Computed values

[a mean-field microkinetic model on r2SCAN+rVV10//rev-vdW-DF2 (worse than guessing on published processes)] Ru(DMPD)2/O3 thermal ALD process for Ru on Ru(0001), doses: 10 Pa for 2 s then 100 Pa for 10 s, with 5 s purges, dmpd: 2,4-dimethylpentadienyl (remark: this model missed its lab check; the model has no sink for the precursor's carbon, so any that stays limits growth; self-limited growth): net growth per cycle (GPC) of Ru at 400 °C = 1.4 atoms/nm²
[a mean-field microkinetic model on optB88-vdW//rev-vdW-DF2 (worse than guessing on published processes)] thermal ALD of RuSi on Ru/Si-terminated CsCl-type RuSi(110) from Ru(tmm)(CO)3, then SiHCl3, then H2, doses: 10 Pa for 2 s then 100 Pa for 10 s then 100 Pa for 10 s, with 5 s purges, tmm: trimethylenemethane (remark: this model missed its lab check; the model has no sink for the precursor's carbon, so any that stays limits growth; some by-products' volatility is assumed; no growth of RuSi; that may be false, as this functional puts deposition too far uphill; not yet steady): net growth per cycle (GPC) of Ru at 100 °C = 0.00 atoms/nm², net growth per cycle (GPC) of Si at 100 °C = 0.00 atoms/nm²